Calculated properties

When orthorhombic Mo3Ge2N2 (Pbcm) is calculated with r2SCAN meta-GGA, the density is 8.43 g/cm³, the cohesive energy is 4.94 eV/atom and the states at Fermi level is 0.554 per eV per atom. When orthorhombic Ga5Os8Hf5 (Cmmm) is calculated with r2SCAN meta-GGA, the magnetic moment is 0.0 μB per atom.